Calculated properties

MoCrO5S in Pm by PBE+D3(BJ) (remark: doubtful) => average electron effective mass 3.85 m_0
YZnAsO in P4/nmm, (100) surface plane, 7.9 Å film by DFT-LDA (remark: doubtful: it includes the strain energy of another functional's geometry) => specific surface energy 1.1 J m⁻²
PdSe in P42/m, Bi substituting for Pd (site 2 of 3), 1 in 16 by r²SCAN+SOC (remark: doubtful: the average over energy may be far from the value at the Fermi level itself, and can even change the other way) => DOS near EF (about ±0.4 eV) 0.221 states/eV per atom
iron diantimonide (FeSb2) in Pnnm by DFT (PBEsol) => net magnetic moment μ 0.3 μB/atom
Mo, (111) film, about 13 Å thick by DFT (PBEsol) => DOS near EF (about ±0.2 eV) 0.837 states/eV per atom
W2MoS6 (tungsten molybdenum sulfide) in Cm by optB88-vdW (remark: doubtful: it includes the strain energy of another functional's geometry) => formation energy from the elements -1.0 eV per atom
Mg-Al compound MgAl2 in I4/mmm, neutral vacancy on the Al sublattice (V_{Al}), 27-atom cell, Mg-rich by r2SCAN meta-GGA => formation energy E_f 0.8 eV
Li2RhPtGa4 in R-3m, (10-10) surface, 6.3 Å film by PET-MAD-S 1.6 (machine-learned potential) => specific surface energy 1.2 J m⁻²
GeSb2Se2Te2, neutral Sb on the Ge site (Sb_{Ge}) in a sheet, 28-atom cell by optB88-vdW (remark: doubtful) => work function 5.2 eV
zinc blende gallium arsenide, (110) surface plane, 4.0 Å film by MS2 => calculated Eg (direct) 1.919 eV [expt.: bulk GaAs (sphalerite, F-43m): band gap 1.43 eV (at Γ)]
In5Ga2P7 (indium gallium phosphide) in Cm, neutral vacancy on the In sublattice (V_{In}) (site 3 of 3), 28-atom cell by DFT (PBEsol) => mean outward NN displacement Δr around the defect -0.473 Å, maximum host-atom displacement 0.763 Å
GaAlP2 (gallium aluminum phosphide) in R3m by DFT (PBEsol) => lattice parameter a 3.838 Å, c 19.32 Å